Calculated properties

Formula, System, Functional, S-H distance (breaking bond) [Å], Breaking-bond S-H MBO, r(Mo–S) for the bond being formed [Å], Mayer bond order (MBO) of the Mo–S bond being formed, r(Mo–H) for the bond being formed [Å], Mayer bond order (MBO) of the Mo–H bond being formed
"TS(MoCl4 + H2S → MoH(SH)Cl4, gas-phase oxidative addition)", triplet path, ωB97X-D3(BJ), 3.54, 0.00, 2.56, 0.61, 1.64, 0.91